First-principles data

DFT-r2SCAN predicts that a Cl-for-O substitution (ClO) in Ca6Mg2O [Fm-3m] (1/4 substitution) has a substitution energy E_sub of 2.69 eV. PET-OMat-S+D3(BJ) (machine-learned potential) gives a Ta-for-Ca substitution (TaCa) in α-CaF2 (1/8 substitution) a substitution energy E_sub of 8.91 eV. DFT-r2SCAN predicts that a Zn-for-Al substitution (ZnAl) (next to 12 Al) in AgCu2Al4 [R-3m] (1/16 substitution) has a substitution energy E_sub of 0.11 eV. DFT-r2SCAN gives a Nb-for-vanadium substitution (Nb_V) in VPd2Cu [Fmmm] (1/8 substitution) a substitution energy E_sub of -0.26 eV. DFT-r2SCAN predicts that a Mg-for-Pt substitution (MgPt) (next to 3 Pt and 3 Te) in Pt2Te3 [C2/m] (1/12 substitution) (remark: doubtful: it includes the strain energy of another functional's geometry) has a substitution energy E_sub of 0.39 eV. DFT-r2SCAN predicts that a La-for-Gd substitution (La_Gd) in GdV2O4 [I4_1/amd] (1/4 substitution) (remark: not the ground state; doubtful: it includes the strain energy of another functional's geometry) has a substitution energy E_sub of 0.17 eV. DFT-HSE06 predicts that an In-for-Ga substitution (InGa) in MgHfRhGa [F-43m] (1/8 substitution) has a substitution energy E_sub of 0.69 eV. optB88-vdW predicts that Sn substituting for Hg in cinnabar-type HgSe [P3221] (1 in 12) (remark: doubtful: it includes the strain energy of another functional's geometry) has a substitution energy E_sub of -0.32 eV. DFT-r2SCAN predicts that a Be-for-Co substitution (BeCo) in Co2B [I4/mcm] (1/16 substitution) has a substitution energy E_sub of -0.09 eV. DFT-HSE06 predicts that a Sb-for-P substitution (SbP) in HfZrAsP [P6_3mc] (1/8 substitution) has a substitution energy E_sub of 2.70 eV. MS0 predicts that an I-for-Te substitution (ITe) in CuAlSTe [Cc] (1/10 substitution) (remark: doubtful: it includes the strain energy of another functional's geometry) has a substitution energy E_sub of 2.06 eV. PET-OMat-S (machine-learned potential) gives an As-for-S substitution (AsS) (next to 2 Hg, 1 Mg and 1 Zn) in Mg2Hg2ZnS5 [Cm] (1/15 substitution) a substitution energy E_sub of 1.82 eV.